Computed values

1. hexagonal La2O3, N–Zr complex (NO–ZrLa): HSE pair binding energy for Fermi level in the middle of the gap (positive = bound) 0.53 eV, pair binding energy for Fermi level at the conduction band minimum (positive = bound) 0.27 eV
2. monoclinic HfO2, Mg–S complex (MgHf–SO): PBE0 pair binding energy for Mg(Hf)[-2] + S(O)[+4] → (Mg(Hf)–S(O))[+2] (positive = bound) 4.24 eV, pair binding energy for Mg(Hf)[-2] + S(O)[+2] → (Mg(Hf)–S(O))[0] (positive = bound) 2.09 eV, pair binding energy for Mg(Hf)[-2] + S(O)[0] → (Mg(Hf)–S(O))[-2] (positive = bound) 0.95 eV
3. α-quartz SiO2, S–Na complex (S(O)–Na(i)): r²SCAN pair binding energy for S(O)[0] + Na(i)[0] → (S(O)–Na(i))[0] (positive = bound) 0.46 eV
4. monoclinic Ga2O3, Zn–Zn complex (ZnGa–ZnGa): PBE0 pair binding energy for Zn(Ga)[0] + Zn(Ga)[0] → (Zn(Ga)–Zn(Ga))[0] (positive = bound) 0.70 eV, pair binding energy for Zn(Ga)[-1] + Zn(Ga)[0] → (Zn(Ga)–Zn(Ga))[-1] (positive = bound) 0.35 eV, pair binding energy for Zn(Ga)[-1] + Zn(Ga)[-1] → (Zn(Ga)–Zn(Ga))[-2] (positive = bound) -0.38 eV
5. wurtzite GaN (space group P63mc), Ca on Ga's site next to a vacancy of N: HSE pair binding energy for Ca(Ga)[0] + Va(N)[+2] → (Ca(Ga)–Va(N))[+2] (positive = bound) 2.30 eV, pair binding energy for Ca(Ga)[0] + Va(N)[+1] → (Ca(Ga)–Va(N))[+1] (positive = bound) 1.80 eV, pair binding energy for Ca(Ga)[-1] + Va(N)[+1] → (Ca(Ga)–Va(N))[0] (positive = bound) 1.38 eV
6. Cu2O (space group Pn-3m), Na on Cu's site next to Zn on Cu's site: HSE pair binding energy for Fermi level at the valence band maximum (positive = bound) 0.15 eV, pair binding energy for Fermi level in the middle of the gap (positive = bound) 0.15 eV, pair binding energy for Fermi level at the conduction band minimum (positive = bound) 0.36 eV, pair binding energy for neutral pair from neutral constituents (positive = bound) 0.15 eV
7. 4H-SiC, P–S complex (PC–SC): HSE pair binding energy for Fermi level at the valence band maximum (positive = bound) -0.92 eV, pair binding energy for Fermi level in the middle of the gap (positive = bound) -0.92 eV, pair binding energy for Fermi level at the conduction band minimum (positive = bound) -0.05 eV, pair binding energy for neutral pair from neutral constituents (positive = bound) -0.05 eV
8. rutile GeO2 (space group P42/mnm), Ga on Ge's site next to interstitial H: HSE pair binding energy for Ga(Ge)[-1] + H(i)[+1] → (Ga(Ge)–H(i))[0] (positive = bound) 0.60 eV